Simulation summary

## amorphous In-Ga-Zn oxide (In:Ga:Zn = 2:1:2), Zn atom (bonded to 4 O; 3.35 Å from the defect) at interstitial H (charge +1; as a hydroxyl; nearest metals In at 2.5 Å, In at 2.5 Å, In at 2.7 Å, Zn at 3.0 Å and In at 3.3 Å)
LAK on r2SCAN geometries results
remark: such values missed their lab check; a learned potential made the glass
nuclear quadrupole coupling constant C_Q of ⁶⁷Zn: 18.0 MHz

## a-In-Zn-O (cation ratio In:Zn = 1:1), Zn atom (bonded to 4 O; 2.33 Å from the defect) at interstitial H (charge -1; as a hydroxyl; nearest metals In at 2.2 Å, Zn at 2.3 Å, Zn at 2.3 Å, Zn at 2.5 Å and Zn at 2.8 Å)
LAK on r2SCAN geometries results
remark: such values missed their lab check; a learned potential made the glass; it may ionize in a larger cell; metals trap two of the electrons, and in HSE06 such forms are almost never as stable as charge +1
nuclear quadrupole coupling constant C_Q of ⁶⁷Zn: 28.1 MHz

## amorphous oxide with a metal composition of In:Ga:Zn = 2:1:3, Zn atom (bonded to 4 O; 2.73 Å from the defect) at an O vacancy (charge +2; the missing O was bonded to 2 Ga and 1 Zn; nearest metals Ga at 1.4 Å, Zn at 2.2 Å, Ga at 2.5 Å, Zn at 2.7 Å and Zn at 2.8 Å)
HSE06 on r2SCAN geometries results
remark: such values missed their lab check; a learned potential made the glass; includes a lasting rearrangement of the glass
nuclear quadrupole coupling constant C_Q of ⁶⁷Zn: -16.1 MHz

## amorphous oxide with a metal composition of In:Ga:Zn = 1:1:4, Zn atom (bonded to 4 O at 1.99 to 2.05 Å), undefected host, quenched structure no. 6
r2SCAN with semicore states results
remark: such values missed their lab check; a learned potential made the glass
nuclear quadrupole coupling constant C_Q of ⁶⁷Zn: 37.2 MHz